DFT results

With GGA-PBEsol, we obtain for Ba1 O9 Sn3 Sr2 [P4/mmm] (-3% (001) biaxial strain) a strain perpendicular to the (001) plane of 1.833 %.
Calculations on Ca2 Pb3 Sn3 [P-4m2] (-1.5% (001) biaxial strain) with GGA-PBEsol yield a strain perpendicular to the (001) plane of 1.941 %.
Calculations on Ni3Al5 [P4/mmm] (-1% biaxial strain in the (001) plane) with GGA-PBEsol yield a strain perpendicular to the (001) plane of 1.530 %.
Calculations on Ga2Al2PAs3 [P-4m2] (+0.5% biaxial strain in the (001) plane) with r2SCAN meta-GGA yield a strain perpendicular to the (001) plane of -0.479 %.